Computed values

| Formula | Symmetry | Case | Functional | Remark | Result |
|---|---|---|---|---|---|
| Zn2AgLaSi | No. 44 | - | vdW-DF-cx | - | density of electronic states g(E) within roughly 0.2 eV on either side of the Fermi level 0.374 states/eV per atom |
| Mo3Nb5 | No. 123 | - | r²SCAN+rVV10 | doubtful: it includes the strain energy of another functional's geometry | E_f -0.10 eV atom⁻¹ |
| GaB4As3PSb | No. 1 | -2% equibiaxial strain in (100) | DFT-HSE06 | - | theoretical energy gap 1.37 eV |
| Li7Rh | No. 225 | - | DFT-r2SCAN | - | volume per atom 15.8 Å³/atom |
| InAlSe3 | No. 160 | - | PET-OMAD-S+D3(BJ) (machine-learned potential) | - | E_f -0.61 eV atom⁻¹ |
| In3Pt4Ge | No. 139 | - | DFT-r2SCAN | - | minimum optical phonon frequency ω_min at the Γ point (imaginary modes negative) 12.16 cm^-1 |
| Ga2Ca2O5 | No. 46 | +2.4% [010] uniaxial strain | DFT-r2SCAN | - | median photon energy of the optical transitions 9.559 eV; strain energy 3.674 meV/atom; σ (uniaxial, tension positive) 4.192 GPa |
| Hf3GeN2 | P63/mmc | - | MACE-MPA-0 (machine-learned potential) | - | incompressibility 194 GPa |